Calculated properties

amorphous In-Ga-Zn oxide (In:Ga:Zn = 1:1:2), O atom (neighbours Ga at 1.89 Å (which has 5 O), Zn at 1.97 Å (4 O), Zn at 2.08 Å (5 O), In at 2.18 Å (5 O)), defect-free, quenched sample 4, 1 eV broadening, energy scale calibrated to ZnO's measured peak | r2SCAN with a full core hole (remark: not checked against measurements; a learned potential made the glass) | O K-edge absorption intensity at the top of peak 1 of 4 (as a cross section): 0.86 Mb | O K-edge absorption cross section at the 2nd of 4 peaks: 0.81 Mb | absolute height of the 3rd of 4 oxygen K-edge absorption peaks: 0.88 Mb | oxygen K-edge X-ray absorption cross section at peak 4 of 4: 0.75 Mb
amorphous In-Ga-Zn oxide (In:Ga:Zn = 1:3:6), O atom (neighbours Zn at 1.92 Å (which has 4 O), Zn at 1.94 Å (5 O), In at 2.08 Å (5 O)), defect-free, quenched sample 2, 1 eV broadening, energy scale calibrated to ZnO's measured peak | LAK with a full core hole on r2SCAN geometries (remark: not checked against measurements; a learned potential made the glass) | O K-edge absorption intensity at the top of peak 1 of 2 (as a cross section): 1.07 Mb | O K-edge absorption cross section at the 2nd of 2 peaks: 0.41 Mb
In-Ga-Zn oxide (amorphous, 3:1:2 metal atomic ratio), O atom (neighbours In at 2.08 Å (which has 5 O), In at 2.10 Å (5 O), In at 2.16 Å (5 O)), melt-quench model no. 1, without defects, 1 eV smearing, energy calibration from the experimental ZnO peak position | r2SCAN with a full core hole (remark: not checked against measurements; a learned potential made the glass) | O K-edge absorption intensity at the top of peak 1 of 2 (as a cross section): 1.08 Mb | O K-edge absorption cross section at the 2nd of 2 peaks: 0.75 Mb
In-Ga-Zn oxide (amorphous, 10:1:1 metal atomic ratio), O atom (neighbours Ga at 1.87 Å (which has 4 O), In at 2.09 Å (5 O), In at 2.10 Å (4 O); 2.35 Å from the defect) at an O vacancy (charge 0; the missing O was bonded to 3 In; nearest metals In at 1.7 Å, In at 2.1 Å, In at 2.1 Å, In at 3.1 Å and In at 3.6 Å), broadened by 1 eV, energy scale aligned to the experimental peak of ZnO | r2SCAN with a full core hole (remark: not checked against measurements; a learned potential made the glass) | O K-edge absorption intensity at the top of peak 1 of 3 (as a cross section): 0.98 Mb | O K-edge absorption cross section at the 2nd of 3 peaks: 0.96 Mb | absolute height of the 3rd of 3 oxygen K-edge absorption peaks: 0.53 Mb
a-InGaZnO₄ (low density, 5.53 g/cc), O atom (neighbours Zn at 1.88 Å (which has 3 O), Ga at 1.89 Å (4 O), Zn at 2.07 Å (4 O), Zn at 2.09 Å (4 O); 2.21 Å from the defect) at an O vacancy (charge +2; the missing O was bonded to 2 Ga and 3 Zn; nearest metals Zn at 2.1 Å, Ga at 2.2 Å, Zn at 2.4 Å, Zn at 2.4 Å and Ga at 2.8 Å), broadened by 1 eV, energy scale aligned to the experimental peak of ZnO | LAK with a full core hole on r2SCAN geometries (remark: not checked against measurements; a learned potential made the glass; includes a lasting rearrangement of the glass) | O K-edge absorption intensity at the top of peak 1 of 2 (as a cross section): 1.41 Mb | O K-edge absorption cross section at the 2nd of 2 peaks: 0.43 Mb
In-Ga-Zn oxide (amorphous, 2:1:2 metal atomic ratio), O atom (neighbours Ga at 1.80 Å (which has 5 O), Zn at 1.94 Å (4 O), In at 2.08 Å (6 O)), melt-quench model no. 2, without defects, 1 eV smearing, energy calibration from the experimental ZnO peak position | r2SCAN with a full core hole (remark: not checked against measurements; a learned potential made the glass) | O K-edge absorption intensity at the top of peak 1 of 2 (as a cross section): 1.18 Mb | O K-edge absorption cross section at the 2nd of 2 peaks: 0.88 Mb
In-Ga-Zn oxide (amorphous, 1:2:1 metal atomic ratio), O atom (neighbours Zn at 1.87 Å (which has 3 O), Ga at 1.88 Å (5 O), Zn at 2.09 Å (4 O), In at 2.36 Å (6 O); 2.41 Å from the defect) at an O vacancy (charge +2; the missing O was bonded to 1 Ga and 3 Zn; nearest metals Zn at 2.2 Å, Zn at 2.4 Å, Ga at 2.7 Å, Zn at 2.9 Å and In at 3.5 Å), broadened by 1 eV, energy scale aligned to the experimental peak of ZnO | r2SCAN with half a core hole (remark: not checked against measurements; a learned potential made the glass) | O K-edge absorption intensity at the top of peak 1 of 3 (as a cross section): 1.20 Mb | O K-edge absorption cross section at the 2nd of 3 peaks: 0.89 Mb | absolute height of the 3rd of 3 oxygen K-edge absorption peaks: 0.64 Mb
In-Ga-Zn oxide (amorphous, 2:1:1 metal atomic ratio), O atom (neighbours Ga at 1.87 Å (which has 5 O), Ga at 1.89 Å (4 O), In at 2.12 Å (5 O)), melt-quench model no. 2, without defects, 1 eV smearing, energy calibration from the experimental ZnO peak position | LAK with a full core hole on r2SCAN geometries (remark: not checked against measurements; a learned potential made the glass) | cross-section at the top of the only O K-edge NEXAFS peak: 1.34 Mb
In-Ga-Zn oxide (amorphous, 1:1:4 metal atomic ratio), O atom (of a hydroxyl; neighbours Zn at 2.05 Å (which has 4 O), Zn at 2.05 Å (4 O), Zn at 2.15 Å (4 O); H at 0.987 Å; 0.99 Å from the defect) at interstitial H (charge +1; as a hydroxyl; nearest metals Zn at 2.5 Å, Zn at 2.5 Å, Zn at 2.6 Å, Zn at 2.7 Å and Ga at 3.2 Å), broadened by 1 eV, energy scale aligned to the experimental peak of ZnO | r2SCAN with half a core hole (remark: not checked against measurements; a learned potential made the glass) | cross-section at the top of the only O K-edge NEXAFS peak: 1.74 Mb
In-Ga-Zn oxide (amorphous, 4:2:3 metal atomic ratio), O atom (neighbours Ga at 1.94 Å (which has 5 O), Zn at 1.96 Å (4 O), In at 2.21 Å (6 O), In at 2.25 Å (5 O); 2.45 Å from the defect) at an O vacancy (charge 0; the missing O was bonded to 3 In and 1 Zn; nearest metals In at 1.9 Å, In at 2.2 Å, Zn at 2.3 Å, In at 2.3 Å and Zn at 3.2 Å), broadened by 1 eV, energy scale aligned to the experimental peak of ZnO | r2SCAN with a full core hole (remark: not checked against measurements; a learned potential made the glass; it may ionize in a larger cell) | O K-edge absorption intensity at the top of peak 1 of 4 (as a cross section): 1.20 Mb | O K-edge absorption cross section at the 2nd of 4 peaks: 0.65 Mb | absolute height of the 3rd of 4 oxygen K-edge absorption peaks: 0.53 Mb | oxygen K-edge X-ray absorption cross section at peak 4 of 4: 0.49 Mb
In-Ga-Zn oxide (amorphous, 4:1:1 metal atomic ratio), O atom (neighbours Ga at 1.83 Å (which has 4 O), In at 2.10 Å (5 O), In at 2.14 Å (5 O)), melt-quench model no. 2, without defects, 1 eV smearing, energy calibration from the experimental ZnO peak position | LAK with a full core hole on r2SCAN geometries (remark: not checked against measurements; a learned potential made the glass) | O K-edge absorption intensity at the top of peak 1 of 3 (as a cross section): 0.78 Mb | O K-edge absorption cross section at the 2nd of 3 peaks: 0.81 Mb | absolute height of the 3rd of 3 oxygen K-edge absorption peaks: 0.91 Mb
amorphous In-Ga-O with In:Ga = 1:1, O atom (neighbours Ga at 1.81 Å (which has 4 O), In at 2.12 Å (5 O), In at 2.12 Å (6 O)), defect-free, quenched sample 2, rearranged to a lower-energy structure, broadened by 1 eV, energy axis aligned to the experimental ZnO peak | LAK with a full core hole on r2SCAN geometries (remark: not checked against measurements; a learned potential made the glass) | O K-edge absorption intensity at the top of peak 1 of 4 (as a cross section): 0.94 Mb | O K-edge absorption cross section at the 2nd of 4 peaks: 0.89 Mb | absolute height of the 3rd of 4 oxygen K-edge absorption peaks: 0.41 Mb | oxygen K-edge X-ray absorption cross section at peak 4 of 4: 0.45 Mb
In-Ga-Zn oxide (amorphous, 3:1:1 metal atomic ratio), O atom (neighbours Ga at 1.88 Å (which has 4 O), In at 2.13 Å (5 O), In at 2.20 Å (5 O), In at 2.59 Å (4 O); 2.74 Å from the defect) at an O vacancy (charge 0; the missing O was bonded to 2 In and 1 Zn; nearest metals In at 2.0 Å, Zn at 2.1 Å, In at 2.6 Å, In at 2.7 Å and Ga at 3.4 Å), broadened by 1 eV, energy scale aligned to the experimental peak of ZnO | LAK with a full core hole on r2SCAN geometries (remark: not checked against measurements; a learned potential made the glass; it may ionize in a larger cell) | O K-edge absorption intensity at the top of peak 1 of 3 (as a cross section): 1.06 Mb | O K-edge absorption cross section at the 2nd of 3 peaks: 0.63 Mb | absolute height of the 3rd of 3 oxygen K-edge absorption peaks: 0.34 Mb
amorphous In-Ga-O with In:Ga = 3:1, O atom (of a hydroxyl; neighbours In at 2.22 Å (which has 6 O), In at 2.26 Å (6 O), In at 2.60 Å (7 O); H at 0.975 Å; 0.97 Å from the defect) at interstitial H (charge +1; as a hydroxyl; nearest metals In at 2.6 Å, In at 2.7 Å, In at 2.8 Å, Ga at 2.9 Å and In at 3.5 Å), broadened by 1 eV, energy scale aligned to the experimental peak of ZnO | LAK with a full core hole on r2SCAN geometries (remark: not checked against measurements; a learned potential made the glass) | O K-edge absorption intensity at the top of peak 1 of 2 (as a cross section): 1.31 Mb | O K-edge absorption cross section at the 2nd of 2 peaks: 0.98 Mb
a-In₂O₃, O atom (neighbours In at 2.06 Å (which has 6 O), In at 2.07 Å (5 O), In at 2.23 Å (6 O)), melt-quench model no. 4, without defects, 1 eV smearing, energy calibration from the experimental ZnO peak position | LAK with a full core hole on r2SCAN geometries (remark: not checked against measurements; a learned potential made the glass) | O K-edge absorption intensity at the top of peak 1 of 2 (as a cross section): 0.98 Mb | O K-edge absorption cross section at the 2nd of 2 peaks: 0.69 Mb
a-Ga₂O₃, O atom (neighbours Ga at 1.87 Å (which has 5 O), Ga at 1.96 Å (5 O), Ga at 1.97 Å (5 O)), melt-quench model no. 2, without defects, 1 eV smearing, energy calibration from the experimental ZnO peak position | r2SCAN with a full core hole (remark: not checked against measurements; a learned potential made the glass) | O K-edge absorption intensity at the top of peak 1 of 4 (as a cross section): 1.40 Mb | O K-edge absorption cross section at the 2nd of 4 peaks: 0.76 Mb | absolute height of the 3rd of 4 oxygen K-edge absorption peaks: 0.79 Mb | oxygen K-edge X-ray absorption cross section at peak 4 of 4: 0.49 Mb